We ran SCAN+rVV10 on PdPt3Al8 [Pm-3m] and found that its enthalpy of mixing ΔH_mix from the Fm-3m end members PdAl2 and PtAl2 is 0.874 meV atom⁻¹.
When Al4 Pd1 Pt1 [P4/mmm, No. 123] is calculated with SCAN+rVV10, the enthalpy of mixing ΔH_mix from the Fm-3m end members PdAl2 and PtAl2 is 1.311 meV atom⁻¹.